{"compound": "Mg5In6Al", "space_group": "Immm, #71", "system": "(001) slab, 20.4 Å thin film", "method": "PET-OMAD-S (machine-learned potential)", "γ_surf [J m-2]": 0.6}
{"compound": "Co4NiCu2", "space_group": "R3m, #160", "system": "(11-20) slab, 6.1 Å thin film", "method": "EAM (force field)", "γ_surf [J m-2]": 2.1}
{"compound": "Nb2FeGa3", "space_group": "P63/mmc", "system": "(10-10) surface, 13.1 Å film", "method": "r²SCAN", "remark": "doubtful: it includes the strain energy of another functional's geometry", "γ_surf [J m-2]": 1.7}
{"compound": "Ta2NbIn2Se6", "space_group": "R32, #155", "system": "(10-11) slab, 5.1 Å thin film", "method": "MACE-MPA-0 (machine-learned potential)", "γ_surf [J m-2]": 0.6}